Simulation summary

| compound | space group | system | method | remark | result |
|---|---|---|---|---|---|
| Mn2Fe4Co | R3m | - | r²SCAN+rVV10 | - | electronic density of states near the Fermi level (within about 0.2 eV) 0.681 states/eV per atom; spin polarization near the Fermi level -56.03 %; maximum local spin moment 3.561 Bohr magnetons |
| Ca2YAu3(010) slab | Cmmm | 22.8 Å thick | r²SCAN | - | electronic density of states near the Fermi level (within about 0.2 eV) 0.618 states/eV per atom |
| Y2C(001) slab | Fd-3m | 5.1 Å thick | r²SCAN | - | electronic density of states near the Fermi level (within about 0.2 eV) 0.638 states/eV per atom |
| Hf4GeSi(100) slab | I422 | 6.5 Å thick | v2-sregTM | - | electronic density of states near the Fermi level (within about 0.2 eV) 0.806 states/eV per atom |
| VWGeSi3 | Amm2 | - | r²SCAN | - | electronic density of states near the Fermi level (within about 0.2 eV) 0.312 states/eV per atom |
| ScTe3 | Cmcm | two-dimensional structure, 2 ML | N12-SX | - | electronic density of states near the Fermi level (within about 0.2 eV) 0.172 states/eV per atom |
| La3N2S | P-3m1 | (11-20) surface, 5.7 Å film | r²SCAN+SOC | - | electronic density of states near the Fermi level (within about 0.2 eV) 0.537 states/eV per atom |
| Ba2Sr6Ca(100) slab | C2/m | 18.7 Å thick | LDA | - | electronic density of states near the Fermi level (within about 0.2 eV) 1.300 states/eV per atom |
| Pd4Ni | - | (001)-cut slab, ≈9-Å-thick layer, film plane {100} in the underlying cubic frame, outermost Pd exchanged for Pt | r²SCAN | - | electronic density of states near the Fermi level (within about 0.2 eV) 1.234 states/eV per atom; spin polarization near the Fermi level -40.58 %; maximum local spin moment 1.039 Bohr magnetons |
| Hf2GaC(11-20) slab | R-3m | 9.8 Å thick | GGA-PBEsol | - | electronic density of states near the Fermi level (within about 0.2 eV) 0.609 states/eV per atom |
| KOsOCl4 | C2/m | two-dimensional structure, 2 ML | HSE06+D3(BJ) | - | electronic density of states near the Fermi level (within about 0.2 eV) 0.429 states/eV per atom |
| YZr2N3(001) slab | I4/mmm | 13.9 Å thick | LDA | - | electronic density of states near the Fermi level (within about 0.2 eV) 0.268 states/eV per atom |
| WRu2Si(110) slab | P4/mmm | 4.0 Å thick | GGA-PBEsol | - | electronic density of states near the Fermi level (within about 0.2 eV) 1.069 states/eV per atom |
| Hf5CN4(110) slab | C2/m | 6.0 Å thick | r²SCAN+SOC | - | electronic density of states near the Fermi level (within about 0.2 eV) 0.316 states/eV per atom |
| TaNbCrFe(110) slab | P4mm | 6.5 Å thick | HISS | - | electronic density of states near the Fermi level (within about 0.2 eV) 0.487 states/eV per atom; spin polarization near the Fermi level 7.19 %; maximum local spin moment 3.437 Bohr magnetons |
| Sr3Au2Sn2 | C2/m | - | optB88-vdW | - | electronic density of states near the Fermi level (within about 0.2 eV) 0.457 states/eV per atom |
| CaYSeS(11-20) slab | R3m | 5.9 Å thick | TM | - | electronic density of states near the Fermi level (within about 0.2 eV) 0.557 states/eV per atom |
| Li2RuBr6 | P-31m | two-dimensional structure, 2 ML | LDA | - | electronic density of states near the Fermi level (within about 0.2 eV) 0.613 states/eV per atom; spin polarization near the Fermi level -94.05 %; maximum local spin moment 1.325 Bohr magnetons |
| Hf2TiNi(110) slab | P4/mmm | 6.6 Å thick | HSE06 | - | electronic density of states near the Fermi level (within about 0.2 eV) 0.915 states/eV per atom |
| Au2Ag7 | P-62m | - | HSE06 | - | electronic density of states near the Fermi level (within about 0.2 eV) 0.242 states/eV per atom |
| Hf5Fe4Zn(110) slab | P4/mmm | 4.4 Å thick | r²SCAN | - | electronic density of states near the Fermi level (within about 0.2 eV) 0.992 states/eV per atom |
| MgNiIn(010) slab | Pnma | 6.4 Å thick | rev-vdW-DF2 | doubtful | electronic density of states near the Fermi level (within about 0.2 eV) 0.713 states/eV per atom |
| BaPtIn3(100) slab | I4mm | 7.1 Å thick | v2-sregTM | doubtful | electronic density of states near the Fermi level (within about 0.2 eV) 0.647 states/eV per atom |
| CoSn4 | Ccce | (010) surface, 5.7 Å film | GGA-PBEsol | doubtful | electronic density of states near the Fermi level (within about 0.2 eV) 0.652 states/eV per atom |